Formula & Symmetry & System & Method & Result \\
\hline
Al3 Ni2 Pt1 & Cmmm, No. 65 & (010) facet, 6.2 Å slab & PBEsol & mean distance to the nearest neighbour 2.501 Å; distance between the film's outermost nuclei 4.434 Å; shortest distance between two atoms 2.441 Å \\
Co1 Ta2 & I4/mcm, No. 140 & (101) facet, 3.8 Å slab & PBEsol & mean distance to the nearest neighbour 2.357 Å; distance between the film's outermost nuclei 2.055 Å; shortest distance between two atoms 2.316 Å \\
Ni3Sn2Sb2 & C2/m & (001) surface, 10.2 Å film & PBEsol & mean distance to the nearest neighbour 2.542 Å; distance between the film's outermost nuclei 8.331 Å; shortest distance between two atoms 2.449 Å \\
Au1 Pt1 & P-6m2, No. 187 & (11-20) facet, 9.7 Å slab & PBEsol & mean distance to the nearest neighbour 2.683 Å; distance between the film's outermost nuclei 8.499 Å; shortest distance between two atoms 2.609 Å \\
Hf5 Zr1 & P-6m2, No. 187 & (11-20) facet, 9.5 Å slab & PBEsol & mean distance to the nearest neighbour 2.996 Å; distance between the film's outermost nuclei 7.715 Å; shortest distance between two atoms 2.970 Å \\
Ge3 Pb2 Sn1 & I-4m2, No. 119 & (100) facet, 4.5 Å slab & PBE & mean distance to the nearest neighbour 2.730 Å; distance between the film's outermost nuclei 3.256 Å; shortest distance between two atoms 2.675 Å \\
Co1 Pd1 & Pmmn, No. 59 & (100) facet, 4.0 Å slab & PBEsol & mean distance to the nearest neighbour 2.408 Å; distance between the film's outermost nuclei 2.670 Å; shortest distance between two atoms 2.254 Å \\
L12 Mg$_{3}$Sn & - & (111) facet, 10.3 Å slab & PBEsol & mean distance to the nearest neighbour 3.124 Å; distance between the film's outermost nuclei 7.745 Å; shortest distance between two atoms 3.119 Å \\
Al5GaTe3Se3 & - & sheet & r2SCAN & mean distance to the nearest neighbour 2.506 Å; height between the outermost atoms 5.203 Å; lattice constant a 6.791 Å; lattice constant b 11.78 Å; mean distance from Al to its 4 nearest neighbours 2.563 Å \\
SbBr$_{3}$ (antimony tribromide) & C2/m, No. 12 & 2D slab, 2-layer-thick film & PBE+D3(BJ) & mean distance to the nearest neighbour 2.826 Å; height between the outermost atoms 9.756 Å; mean spacing of the layers 6.448 Å \\
Bi4 S1 Se1 Te4 & C2/m, No. 12 & 2D slab, 1 monolayer & PBE+D3(BJ) & mean distance to the nearest neighbour 3.028 Å; height between the outermost atoms 7.258 Å; lattice constant a 4.248 Å; lattice constant b 7.357 Å \\
Cr1 N2 Ti1 & P4/mmm, No. 123 & (110) facet, 8.3 Å slab & PBEsol & mean distance to the nearest neighbour 2.016 Å; distance between the film's outermost nuclei 6.318 Å; shortest distance between two atoms 1.940 Å \\
Mo1 Se4 W1 & Pmmn, No. 59 & 2D slab, 2-layer-thick film & PBE+D3(BJ) & mean distance to the nearest neighbour 2.530 Å; height between the outermost atoms 9.753 Å; mean spacing of the layers 6.392 Å \\
Bi1 Sb1 Sn1 Te4 & - & 2D slab & PBEsol & mean distance to the nearest neighbour 2.998 Å; height between the outermost atoms 11.23 Å; lattice constant a 4.304 Å; lattice constant b 7.460 Å; mean distance from Sn to its 3 nearest neighbours 2.941 Å \\
Al2AsSb & P3m1 & (11-20) surface, 4.2 Å film & PBEsol & mean distance to the nearest neighbour 2.463 Å; distance between the film's outermost nuclei 2.913 Å; shortest distance between two atoms 2.406 Å \\
Na1 S4 Sc1 Y2 & C2/m, No. 12 & (010) facet, 7.7 Å slab & PBE & mean distance to the nearest neighbour 2.634 Å; distance between the film's outermost nuclei 6.004 Å; shortest distance between two atoms 2.515 Å \\